Compound & Symmetry & Method & Result \\
\hline
ZrNb2N & P4/nmm & r²SCAN & calculated energy band gap 0.0 eV \\
ordered In₁.₈₇₅Ga₀.₁₂₅TeSe₂ & Cm, #8 & HSEsol & average volume per atom 34 Å³ per atom \\